Simulation summary

Task: estimate the DFT (LDA) result for As_Se (site 1 of 3) in orthorhombic Mo2SSe3 in Pmn2_1 (1/12 substitution) (remark: doubtful: it includes the strain energy of another functional's geometry).
Answer: substitutional energy 1.38 eV

Q: What does PET-MAD-S 1.6 (machine-learned potential) give for Cd_In in cubic Sc6In2CN in Fm-3m (1/8 substitution)?
A: The substitutional energy is 0.84 eV.